HSE06 run on In on Al's site near the interface of Al2O3 on As-terminated In0.5Ga0.5As(001), interface 1 (upper In0.5Ga0.5As(001), As-terminated, against Al2O3) + 5.1 Å into a-Al2O3, site with 5 bonded O (remark: one site in one model; this method missed its lab check) finished: Fermi-contact term A_iso for In-115, atom of highest spin density, q = -1 = 8355.3 MHz
HSE06 run on Ga_i at the a-SiO2/a-InGaZnO4 interface (model no. 2), 0.5 Å into the amorphous InGaZnO4 from interface 2, bonded to 5 O at charge +3, bonded to 1 In + 3 O at charge +1 (remark: one site in one model; the defect moves or rebonds away from this site; this method missed its lab check) finished: Fermi-contact term A_iso for In-115, atom of highest spin density, q = +2 = 9890.6 MHz